DFT results

## Ti2Pd3In in P-3m1
r²SCAN results
plasma frequency: 2.21 eV
rms Fermi velocity: 1.85 ×10⁵ m/s
resistivity times mean free path: 21.4 ×10⁻¹⁶ Ω m²
lowest plasma frequency: 2.03 eV
highest plasma frequency: 2.29 eV
resistivity times mean free path along best axis: 20.1 ×10⁻¹⁶ Ω m²

## tetragonal Ca5 In4 Pd1 in P4/mmm
r²SCAN results
plasma frequency: 5.64 eV
rms Fermi velocity: 8.39 ×10⁵ m/s
resistivity times mean free path: 13.8 ×10⁻¹⁶ Ω m²
lowest plasma frequency: 5.29 eV
highest plasma frequency: 5.80 eV
resistivity times mean free path along best axis: 13.0 ×10⁻¹⁶ Ω m²

## Hf2AlSi in Amm2
r²SCAN results
plasma frequency: 4.30 eV
rms Fermi velocity: 5.25 ×10⁵ m/s
resistivity times mean free path: 14.6 ×10⁻¹⁶ Ω m²
lowest plasma frequency: 3.73 eV
highest plasma frequency: 4.95 eV
resistivity times mean free path along best axis: 11.3 ×10⁻¹⁶ Ω m²

## tetragonal Cu3 Ge4 Pt1 Sr2 in P-4m2
r²SCAN results
plasma frequency: 5.25 eV
rms Fermi velocity: 6.89 ×10⁵ m/s
resistivity times mean free path: 13.1 ×10⁻¹⁶ Ω m²
lowest plasma frequency: 3.27 eV
highest plasma frequency: 6.00 eV
resistivity times mean free path along best axis: 10.3 ×10⁻¹⁶ Ω m²

## cubic Ga3 Sn1 in Fm-3m
r²SCAN results
plasma frequency: 11.20 eV
rms Fermi velocity: 15.2 ×10⁵ m/s
resistivity times mean free path: 6.18 ×10⁻¹⁶ Ω m²

## Sc8Ru2Ga in Imm2
r²SCAN results
plasma frequency: 1.64 eV
rms Fermi velocity: 1.74 ×10⁵ m/s
resistivity times mean free path: 34.0 ×10⁻¹⁶ Ω m²
lowest plasma frequency: 1.03 eV
highest plasma frequency: 1.89 eV
resistivity times mean free path along best axis: 25.1 ×10⁻¹⁶ Ω m²

## tetragonal Ba1 P2 Rh1 Ru1 in I-4m2
r²SCAN results
plasma frequency: 3.50 eV
rms Fermi velocity: 5.45 ×10⁵ m/s
resistivity times mean free path: 23.4 ×10⁻¹⁶ Ω m²
lowest plasma frequency: 2.17 eV
highest plasma frequency: 4.00 eV
resistivity times mean free path along best axis: 17.9 ×10⁻¹⁶ Ω m²

## triclinic Cr2 Li5 N5 in P-1
r²SCAN results
plasma frequency: 0.51 eV
rms Fermi velocity: 1.15 ×10⁵ m/s
resistivity times mean free path: 251 ×10⁻¹⁶ Ω m²
lowest plasma frequency: 0.27 eV
highest plasma frequency: 0.74 eV
resistivity times mean free path along best axis: 131 ×10⁻¹⁶ Ω m²